First-principles data

When Pt$_{3}$In$_{8}$Ga [Pm$\bar{3}$m] is calculated with r2SCAN+SOC (remark: doubtful: it includes the strain energy of another functional's geometry), the formation energy is -0.5 eV per atom.

We ran hybrid DFT (HSE06) on Tl$_{2}$MnSiSe$_{4}$ [I$\bar{4}$2m] (remark: not the ground state) and found that its calculated band gap is 1.1 eV.

We ran HISS on LaFeO$_{3}$ [R$\bar{3}$c] and found that its net magnetic moment is 1.0 μB per atom. In the lab, LaFeO3 (orthorhombic perovskite, Pnma) shows a saturation moment per atom of 0.0088 μB (single crystal, in a saturating field, weak ferromagnetic moment of canted antiferromagnet).

When Ba$_{2}$Sn$_{3}$O$_{8}$ [C2/m] is calculated with DFT (PBEsol), the transverse speed of sound in a polycrystal is 2.439 km/s and the elastic Debye temperature is 323.2 K.